Formula & Symmetry & Theory & Result \\
\hline
TlMnAs3S6 & P31c & r2SCAN meta-GGA & VB1–VB2 splitting in the spin channel of the VBM 0.00 eV \\
KMgUBr6 & P-31c & r2SCAN+U & VB1–VB2 splitting in the spin channel of the VBM 0.00 eV; absolute energy difference between the majority- and minority-spin VBMs 2.41 eV \\
K2WBr4F2 & C2/m & r2SCAN+U+rVV10 & VB1–VB2 splitting in the spin channel of the VBM 0.53 eV \\
CsRb4P4 & C2/m & r2SCAN+rVV10 & VB1–VB2 splitting in the spin channel of the VBM 0.55 eV \\
CsGdZnTe2Se & Cmcm & r2SCAN+rVV10 & VB1–VB2 splitting in the spin channel of the VBM 0.00 eV \\
PdCrTaO6 & P42nm & r2SCAN+U & VB1–VB2 splitting in the spin channel of the VBM 0.00 eV \\
CoGa2TeO6 & C2/c & r2SCAN+U & VB1–VB2 splitting in the spin channel of the VBM 0.00 eV \\
B-type gadolinium oxide & - & r2SCAN meta-GGA & VB1–VB2 splitting in the spin channel of the VBM 0.00 eV \\
CaFeZrNbO7 & C2/c & r2SCAN+U & VB1–VB2 splitting in the spin channel of the VBM 0.03 eV \\
Li3Y3VS8 & R-3m & r2SCAN meta-GGA & VB1–VB2 splitting in the spin channel of the VBM 0.00 eV \\
RbMnInCl4 & P21/m & r2SCAN+U+rVV10 & VB1–VB2 splitting in the spin channel of the VBM 0.04 eV \\
NiCr5O9 & P-3 & r2SCAN+U & VB1–VB2 splitting in the spin channel of the VBM 0.00 eV \\
Ba3MgRuIrO9 & P-3m1 & r2SCAN meta-GGA & VB1–VB2 splitting in the spin channel of the VBM 0.00 eV \\
PdCrGeO6 & P42nm & r2SCAN meta-GGA & VB1–VB2 splitting in the spin channel of the VBM 0.00 eV \\
Sr2YWO6 & C2/m & r2SCAN+U & VB1–VB2 splitting in the spin channel of the VBM 2.37 eV \\
CmCoH4 & Cmcm & r2SCAN meta-GGA & VB1–VB2 splitting in the spin channel of the VBM 0.91 eV \\